Computed values

At the DFT (PBEsol) level, MgLaCo2P2 (P-3m1) shows a lowest zone-center optical phonon frequency (negative if imaginary) of 111.2 cm-1.